Simulation summary

At the GGA-PBEsol level, the exchange of a solute Cr atom with a neighboring Ru vacancy in ruthenium metal (Ru) (P6₃/mmc) (hop length 2.7 Å, hop vector (1, 1, 0) in units of the lattice vectors a, b, c) (remark: not checked against measurements) shows a forward hop barrier of 1.69 eV.